ωB97M-V/C-PCM//B3LYP-D4 with no outer waters and a literature proton hydration energy predicts that the loss of H⁺ from [MoCl(H2O)5]²⁺ to form [MoCl(OH)(H2O)4]⁺ in aqueous solution (remark: the same calculation in ωB97M-V/SMD missed its lab check) has a −log K_a at 25 °C of -6.0.

r²SCAN-D4/SMD//B3LYP-D4 with 12 explicit outer waters predicts that the aqueous equilibrium [In(C3H3O4)(H2O)5]²⁺ ⇌ [In(C3H2O4)(H2O)4]⁺ + H2O + H⁺ (ligand, in any protonation state: malonate) (remark: the same calculation in ωB97M-V/SMD missed its lab check; the method's mean absolute error on like measurements is 2.6 log units) has a −log K_a at 25 °C of -0.7.

ωB97M-V/SMD//B3LYP-D4 with 12 explicit outer waters gives the conversion of aqueous [ScCl(H2O)7]²⁺ to [ScCl(OH)(H2O)4]⁺ and H⁺ accompanied by loss of 2 H2O molecules (remark: this method missed its lab check; the method's mean absolute error on like measurements is 1.6 log units) a −log K_a at 25 °C of 2.3 and a standard-state reaction Gibbs free energy (25 °C) of 13.4 kJ mol⁻¹.

ωB97M-V/SMD//B3LYP-D4 with no outer waters and a literature proton hydration energy predicts that [Cu(NH2OH)(H2O)5]²⁺ = [Cu(NH2OH)(OH)(H2O)3]⁺ + H2O + H⁺ (aqueous) (ligand, in any protonation state: hydroxylamine) (remark: this method missed its lab check; the method's mean absolute error on like measurements is 4.1 log units) has a −log K_a at 25 °C of 2.4 and a standard-state reaction Gibbs free energy (25 °C) of 13.6 kJ mol⁻¹.

r²SCAN-D4/SMD//B3LYP-D4 with no outer waters and a literature proton hydration energy predicts that the loss of H⁺ from [MnF(H2O)5]²⁺ to form [MnF(OH)(H2O)4]⁺ in aqueous solution (remark: the same calculation in ωB97M-V/SMD missed its lab check; the method's mean absolute error on like measurements is 4.0 log units) has a −log K_a at 25 °C of -6.2.

DLPNO-CCSD(T)/CBS//B3LYP-D4 plus ωB97M-V/SMD solvation with no outer waters and a literature proton hydration energy predicts that the reaction [CdCl2(H2O)4](aq) ⇌ [CdCl2(OH)(H2O)2]⁻(aq) + H2O + H⁺(aq) (remark: the same calculation in ωB97M-V/SMD missed its lab check; the method's mean absolute error on like measurements is 4.4 log units) has a −log K_a at 25 °C of 11.0.

ωB97M-V/SMD//B3LYP-D4 with 12 explicit outer waters plus a DLPNO-CCSD(T) correction found without them gives the reaction [AsO(OH)2]⁻(aq) ⇌ [AsO2(OH)]²⁻(aq) + H⁺(aq) (remark: the same calculation in ωB97M-V/SMD missed its lab check; the method's mean absolute error on like measurements is 1.9 log units) a −log K_a at 25 °C of 13.4.

r²SCAN-D4/SMD//B3LYP-D4 with no outer waters and a literature proton hydration energy gives the aqueous-phase deprotonation step [Fe(C6H5O7)(H2O)3] → [Fe(C6H5O7)(OH)(H2O)2]⁻ + H⁺ (ligand, in any protonation state: citrate) (remark: the same calculation in ωB97M-V/SMD missed its lab check; the method's mean absolute error on like measurements is 4.0 log units) a −log K_a at 25 °C of 3.8.

ωB97M-V/SMD//B3LYP-D4 with no outer waters and a literature proton hydration energy predicts that the reaction [Ce(C2O4)(H2O)6]⁺ ⇌ [Ce(C2O4)(OH)(H2O)4] + H2O + H⁺ in aqueous solution (ligand, in any protonation state: oxalate) (remark: this method missed its lab check; the method's mean absolute error on like measurements is 4.1 log units; a structure keeps a stray imaginary mode) has a −log K_a at 25 °C of 8.6 and a standard-state reaction Gibbs free energy (25 °C) of 49.1 kJ mol⁻¹.

ωB97M-V/SMD//B3LYP-D4 with no outer waters and a literature proton hydration energy predicts that the formation of [Ni(C4H3O6)(H2O)3]⁻ from [Ni(C4H4O6)(H2O)5] in aqueous solution with release of 2 H2O and one H⁺ (ligand, in any protonation state: L-tartrate) (remark: this method missed its lab check; the method's mean absolute error on like measurements is 4.1 log units) has a −log K_a at 25 °C of 8.8 and a standard-state reaction Gibbs free energy (25 °C) of 50.4 kJ mol⁻¹.

LC-ωPBE-D3(BJ)/SMD//B3LYP-D4 with no outer waters and a literature proton hydration energy gives the acid dissociation C6H10NO6⁺ ⇌ C6H9NO6 + H⁺ in water (ligand, in any protonation state: nitrilotriacetate) (remark: the same calculation in ωB97M-V/SMD missed its lab check; the method's mean absolute error on like measurements is 3.8 log units) a −log K_a at 25 °C of 2.1.

LC-ωPBE-D3(BJ)/SMD//B3LYP-D4 with no outer waters and a literature proton hydration energy predicts that the formation of neutral [Au(NH3)(OH)] and H⁺ from the [Au(NH3)(H2O)]⁺ cation in water (remark: the same calculation in ωB97M-V/SMD missed its lab check; the method's mean absolute error on like measurements is 4.1 log units) has a −log K_a at 25 °C of 5.9.

ωB97M-V/C-PCM//B3LYP-D4 with no outer waters and a literature proton hydration energy gives [Ru(C2HO4)(H2O)5]²⁺ = [Ru(C2O4)(H2O)4]⁺ + H2O + H⁺ (aqueous) (ligand, in any protonation state: oxalate) (remark: the same calculation in ωB97M-V/SMD missed its lab check) a −log K_a at 25 °C of -12.8.

ωB97M-V/C-PCM//B3LYP-D4 with no outer waters and a literature proton hydration energy predicts that the aqueous equilibrium [ZnF2(H2O)4] ⇌ [ZnF2(OH)(H2O)]⁻ + 2 H2O + H⁺ (remark: the same calculation in ωB97M-V/SMD missed its lab check) has a −log K_a at 25 °C of 7.9.

ωB97M-V/SMD//B3LYP-D4 with 12 explicit outer waters plus a DLPNO-CCSD(T) correction found without them gives H⁺ release from [Hf(OH)(H2O)7]³⁺ to form [Hf(OH)2(H2O)6]²⁺ in aqueous solution (remark: the same calculation in ωB97M-V/SMD missed its lab check; the method's mean absolute error on like measurements is 1.9 log units) a −log K_a at 25 °C of 2.2.

ωB97M-V/SMD//B3LYP-D4 with no outer waters and a literature proton hydration energy predicts that the formation of neutral [Zn(C2H4NO2)(OH)(H2O)3] and H⁺ from the [Zn(C2H4NO2)(H2O)4]⁺ cation in water (ligand, in any protonation state: glycinate) (remark: this method missed its lab check; the method's mean absolute error on like measurements is 4.1 log units) has a −log K_a at 25 °C of 9.1 and a standard-state reaction Gibbs free energy (25 °C) of 51.8 kJ mol⁻¹.